Computed values

transition-state theory on optB88-vdW//r2SCAN+rVV10 gives the reaction O-H* + Ru(EtCp)(NC4H4) → O-Ru(EtCp)* + pyrrole (Ru(EtCp)(NC4H4) = (ethylcyclopentadienyl)(pyrrolyl)ruthenium) at a full inhibitor layer of (dimethylamino)trimethylsilane (bound by SiMe3(NMe2) + H* → SiC3H9* + C2H7N; 0.7 per nm²) on methylated amorphous SiO2 (a model of SiOCH), with 2.8 Si-CH3 and 1.4 OH per nm² (1.45 nm² cell, gas at 10 Pa) (remark: not checked against measurements; one patch of a glass that a learned potential made; the slab may have a lower form; with estimated vibrations) an Arrhenius activation energy of the gaseous product's desorption step, 250 °C of 1.02 eV and a log10(k_des/s⁻¹) of the gaseous product at 250 °C of 7.6.
transition-state theory on rev-vdW-DF2//r2SCAN+rVV10 predicts that the reaction [C5H13O2Si]* + Mo(CO)6 → [C5H13O2Si]Mo(CO)5* + CO at a full inhibitor layer of trimethoxy(propyl)silane (bound by Si(nPr)(OMe)3 → SiC5H13O2* + CH2O* + ½ H2; 2.0 per nm²) on clean (110) surface of molybdenum (1.54 nm² surface unit cell, gas-phase pressure of 10 Pa) (remark: not checked against measurements; with estimated vibrations) has an Arrhenius activation energy of the gaseous product's desorption step, 250 °C of 1.92 eV and a log10(k_des/s⁻¹) of the gaseous product at 250 °C of -0.9.
transition-state theory on r2SCAN+rVV10 gives the reaction O-H* + Ru(EtCp)2 → O-Ru(EtCp)* + EtCpH (Ru(EtCp)2 = bis(ethylcyclopentadienyl)ruthenium) at a full inhibitor layer of (dimethylamino)trimethylsilane (bound by SiMe3(NMe2) + H* → SiC3H9* + C2H7N; 2.0 per nm²), less one molecule per cell, on β-Si3N4(0001) surface terminated with 6.0 OH nm⁻² and 6.0 NH nm⁻² (1.50 nm² surface unit cell, gas-phase pressure of 10 Pa) (remark: not checked against measurements; the slab has a lower form; with estimated vibrations) an Arrhenius activation energy of the gaseous product's desorption step, 250 °C of 1.58 eV, a log10 of the prefactor of desorption of the gaseous product in s⁻¹ at 250 °C of 19.7 and a log10(k_des/s⁻¹) of the gaseous product at 250 °C of 4.4.
transition-state theory on r2SCAN+rVV10 predicts that the reaction O-H* + Ru(EtCp)2 → O-Ru(EtCp)* + EtCpH (Ru(EtCp)2 = bis(ethylcyclopentadienyl)ruthenium) at a full inhibitor layer of butanethiol (bound by BuSH + OH* → C4H9S* + H2O; 3.1 per nm²), less one molecule per cell, on amorphous Ta2O5 with 4.7 OH/nm² (1.27 nm² surface unit cell, gas-phase pressure of 10 Pa) (remark: not checked against measurements; one patch of a glass that a learned potential made; the slab has a lower form; with estimated vibrations) has an Arrhenius activation energy of the gaseous product's desorption step, 250 °C of 1.14 eV, a log10 of the prefactor of desorption of the gaseous product in s⁻¹ at 250 °C of 19.6 and a log10(k_des/s⁻¹) of the gaseous product at 250 °C of 8.7.
transition-state theory on HSE06-D3(BJ)//r2SCAN+rVV10 predicts that the reaction Mo(C6H6)2 → Mo(C6H6)* + C6H6 on silicon (100) surface, 2×1 dimer reconstruction, with one hydrogen atom on each dimer atom (1.18 nm² surface unit cell, gas-phase pressure of 10 Pa) (remark: not checked against measurements; other bonds change too) has an Arrhenius activation energy of the gaseous product's desorption step, 250 °C of 0.37 eV and a log10(k_des/s⁻¹) of the gaseous product at 250 °C of 11.5.
transition-state theory on r2SCAN+rVV10 predicts that the reaction O-H* + Mo(NtBu)2(NMe2)2 → O-Mo(NtBu)2(NMe2)* + HNMe2 (Mo(NtBu)2(NMe2)2 = bis(tert-butylimido)bis(dimethylamido)molybdenum) on amorphous TiO2 with 4.1 OH/nm² (1.46 nm² surface unit cell, gas-phase pressure of 10 Pa) (remark: not checked against measurements; one patch of a glass that a learned potential made; with estimated vibrations) has an Arrhenius activation energy of the gaseous product's desorption step, 250 °C of 1.60 eV, a log10 of the prefactor of desorption of the gaseous product in s⁻¹ at 250 °C of 17.0 and a log10(k_des/s⁻¹) of the gaseous product at 250 °C of 1.6.
transition-state theory on r2SCAN+rVV10 predicts that the reaction O-H* + Si(nPr)(OMe)3 → O-Si(nPr)(OMe)2* + MeOH (Si(nPr)(OMe)3 = trimethoxy(propyl)silane) on Cu2O(100) with bridging OH at an areal density of 5.6/nm², standing in for copper's native oxide (1.43 nm² surface unit cell, gas-phase pressure of 10 Pa) (remark: not checked against measurements) has an Arrhenius activation energy of the gaseous product's desorption step, 250 °C of 0.53 eV, a log10 of the prefactor of desorption of the gaseous product in s⁻¹ at 250 °C of 16.4 and a log10(k_des/s⁻¹) of the gaseous product at 250 °C of 11.3.
transition-state theory on ωB97M-V//r2SCAN+rVV10 gives the reaction Ru(tmm)(CO)3 → Ru(tmm)(CO)2* + CO (Ru(tmm)(CO)3 = tricarbonyl(trimethylenemethane)ruthenium) at a full inhibitor layer of bis(dimethylamino)dimethylsilane (bound by SiMe2(NMe2)2 + H* → SiC4H12N* + C2H7N; 1.8 per nm²), less one molecule per cell, on amorphous Al2O3 with 7.2 OH/nm² (1.11 nm² surface unit cell, gas-phase pressure of 10 Pa) (remark: not checked against measurements; one patch of a glass that a learned potential made; the slab has a lower form; with estimated vibrations) an Arrhenius activation energy of the gaseous product's desorption step, 250 °C of 0.27 eV and a log10(k_des/s⁻¹) of the gaseous product at 250 °C of 12.0.
transition-state theory on optB88-vdW//r2SCAN+rVV10 predicts that the reaction O-H* + Hf(MeCp)2Me2 → O-Hf(MeCp)2Me* + CH4 (Hf(MeCp)2Me2 = dimethylbis(methylcyclopentadienyl)hafnium) on amorphous WO3, OH coverage 4.1 nm⁻² (native WOx model) (1.46 nm² surface unit cell, gas-phase pressure of 10 Pa) (remark: not checked against measurements; one patch of a glass that a learned potential made) has an Arrhenius activation energy of the gaseous product's desorption step, 250 °C of 0.12 eV and a log10(k_des/s⁻¹) of the gaseous product at 250 °C of 12.1.
transition-state theory on optB88-vdW//r2SCAN+rVV10 predicts that the reaction [C2H3O2]* + Ru(tmm)(CO)3 → [C2H3O2]Ru(tmm)(CO)2* + CO (Ru(tmm)(CO)3 = tricarbonyl(trimethylenemethane)ruthenium) at a full inhibitor layer of acetic acid (bound by AcOH + OH* → C2H3O2* + H2O; 6.7 per nm²) on amorphous HfO2 with 6.7 OH/nm² (1.19 nm² surface unit cell, gas-phase pressure of 10 Pa) (remark: not checked against measurements; one patch of a glass that a learned potential made; with estimated vibrations) has an Arrhenius activation energy of the gaseous product's desorption step, 250 °C of 0.25 eV and a log10(k_des/s⁻¹) of the gaseous product at 250 °C of 11.5.
transition-state theory on optB88-vdW//r2SCAN+rVV10 gives the reaction F* + aniline → NHPh* + HF on TiN(111) capped with a complete F layer in place of the next N layer (0.93 nm² surface unit cell, gas-phase pressure of 10 Pa) (remark: not checked against measurements) an Arrhenius activation energy of the gaseous product's desorption step, 250 °C of 0.17 eV and a log10(k_des/s⁻¹) of the gaseous product at 250 °C of 12.6.
transition-state theory on HSE06-D3(BJ)//r2SCAN+rVV10 predicts that the reaction OH* + aniline → NHPh* + H2O on amorphous InGaZnO4 with 6.9 OH/nm² (1.16 nm² surface unit cell, gas-phase pressure of 10 Pa) (remark: not checked against measurements; one patch of a glass that a learned potential made; other bonds change too; the slab has a lower form) has an Arrhenius activation energy of the gaseous product's desorption step, 250 °C of 0.84 eV and a log10(k_des/s⁻¹) of the gaseous product at 250 °C of 9.0.
transition-state theory on rev-vdW-DF2//r2SCAN+rVV10 predicts that the reaction C4H9S* + H2O → BuSH + OH* at a full inhibitor layer of butanethiol (bound by BuSH → C4H9S* + ½ H2; 6.1 per nm²) on clean (111) surface of copper (1.48 nm² surface unit cell, gas-phase pressure of 10 Pa) (remark: r2SCAN+rVV10 missed its lab check on layers' densities and losses) has an Arrhenius activation energy of the gaseous product's desorption step, 250 °C of 0.63 eV and a log10(k_des/s⁻¹) of the gaseous product at 250 °C of 12.9.
transition-state theory on HSE06-D3(BJ)//r2SCAN+rVV10 predicts that the reaction Ru(tmm)(CO)3 → C7H5O3Ru* + H* (by C-H scission, and then H2O leaves to the gas; Ru(tmm)(CO)3 = tricarbonyl(trimethylenemethane)ruthenium) at a full inhibitor layer of acetylacetone (enol) (bound by Hacac + OH* → C5H7O2* + H2O; 2.8 per nm²), less one molecule per cell, on wz-CoO(0001) with 5.7 bridging OH nm⁻², as a model of the native oxide on cobalt (1.40 nm² surface unit cell, gas-phase pressure of 10 Pa) (remark: not checked against measurements; other bonds change too; with estimated vibrations) has an Arrhenius activation energy of the gaseous product's desorption step, 250 °C of 0.79 eV and a log10(k_des/s⁻¹) of the gaseous product at 250 °C of 9.2.
transition-state theory on HSE06-D3(BJ)//r2SCAN+rVV10 gives the reaction O-H* + SiMe3(NMe2) → O-SiMe3* + HNMe2 (SiMe3(NMe2) = (dimethylamino)trimethylsilane) on hydroxylated hexagonal La2O3(0001), with 10.0 OH per nm² (1.20 nm² cell, gas at 10 Pa) (remark: not checked against measurements; the slab has a lower form; the surface has many forms, and lower ones may exist) an Arrhenius activation energy of the gaseous product's desorption step, 250 °C of 0.61 eV and a log10(k_des/s⁻¹) of the gaseous product at 250 °C of 10.4.
transition-state theory on optB88-vdW//r2SCAN+rVV10 predicts that the reaction [C4H11O3P]* + Ru(tmm)(CO)3 → [C4H11O3P]Ru(tmm)(CO)2* + CO (Ru(tmm)(CO)3 = tricarbonyl(trimethylenemethane)ruthenium) at a full inhibitor layer of butylphosphonic acid (bound by BuPO3H2 + OH* → PC4H10O3* + H2O; 4.5 per nm²), less one molecule per cell, on hydroxylated monoclinic ZrO2(-111) with 4.5 bridging OH nm⁻² (1.33 nm² surface unit cell, gas-phase pressure of 10 Pa) (remark: not checked against measurements; the reference layer relaxed to a lower form; with estimated vibrations) has an Arrhenius activation energy of the gaseous product's desorption step, 250 °C of 0.30 eV and a log10(k_des/s⁻¹) of the gaseous product at 250 °C of 9.2.